Computed values

zircon-type HfSiO4, Fe_Si, 1 in 8 / DD-RSH-CAM (remark: doubtful: the run may have ended in a false, metastable or unconverged electronic or spin state) / theoretical largest spacing between adjacent energy levels near the Fermi level: 6.269 eV / theoretical energy gap between occupied and unoccupied states: 0.000 eV [observed: undoped HfSiO4 (amorphous): band gap 6.0 eV]
trigonal ScAl2N3 (P3m1), v_N[0] (site 6 of 6), 48-atom cell / hybrid DFT (HSE06) (remark: doubtful) / theoretical largest spacing between adjacent energy levels near the Fermi level: 2.425 eV
triclinic Ag4Zn2Sn2S2Te5I (P1), far pair / hybrid DFT (HSE06) (remark: doubtful) / theoretical largest spacing between adjacent energy levels near the Fermi level: 0.502 eV
orthorhombic HfGeO4 (Cmmm), v_O[0] (next to 1 Ge and 2 Hf), 24-atom cell / HSE06@PBE / theoretical largest spacing between adjacent energy levels near the Fermi level: 3.036 eV / theoretical energy gap between occupied and unoccupied states: 3.036 eV
K3CaHP2O8 (C2/m), As substituting for P, 1 in 8 / AM05 / theoretical largest spacing between adjacent energy levels near the Fermi level: 4.902 eV / theoretical energy gap between occupied and unoccupied states: 4.902 eV
monoclinic ZrICl (C2/m) / HSE06+D3(BJ) / theoretical largest spacing between adjacent energy levels near the Fermi level: 1.056 eV / theoretical energy gap between occupied and unoccupied states: 1.056 eV
rhombohedral Sc3IrO6 (R-3), Y_Sc, 1 in 12 / GW (G0W0 from r2SCAN) / theoretical largest spacing between adjacent energy levels near the Fermi level: 3.900 eV / theoretical energy gap between occupied and unoccupied states: 3.900 eV
monoclinic Zn6S2SeTe3 (Cm), S_i[0], 36-atom cell / HLE17 / theoretical largest spacing between adjacent energy levels near the Fermi level: 1.717 eV / theoretical energy gap between occupied and unoccupied states: 1.717 eV
ZnN6 (C2), Mg substituting for Zn, 1 in 6 / RS-DDH / theoretical largest spacing between adjacent energy levels near the Fermi level: 6.236 eV / theoretical energy gap between occupied and unoccupied states: 6.236 eV
monoclinic InGa3As2Sb2 (C2) / r2SCAN+rVV10 / theoretical largest spacing between adjacent energy levels near the Fermi level: 0.315 eV / theoretical energy gap between occupied and unoccupied states: 0.315 eV
orthorhombic RbAuSe (Cmcm), Hg_Au, 1 in 8 / DFT-PBEsol (remark: doubtful) / theoretical largest spacing between adjacent energy levels near the Fermi level: 0.599 eV
trigonal NaSnGaF6 (P312), F_i[0], 27-atom cell / DFT (r2SCAN) / theoretical largest spacing between adjacent energy levels near the Fermi level: 2.480 eV / theoretical energy gap between occupied and unoccupied states: 0.971 eV